Simulation summary

Task: estimate the SCAN result for CaGeSe2O8 (R-3m) (using the CaGeS2O8 cell parameters).
Answer: calculated Eg 2.1 eV